- LiMgBN2 (space group I-4m2), neutral Mg interstitial, 45-atom cell: DFT (LDA) calculated largest gap near EF 1.890 eV, calculated ε(lowest unoccupied) − ε(highest occupied) 0.586 eV
- BiBa2KO (space group P2/m, #10), point defect S_{O}, on 1 of 6 sublattice sites: DFT-HSE06 calculated largest gap near EF 0.773 eV, calculated ε(lowest unoccupied) − ε(highest occupied) 0.773 eV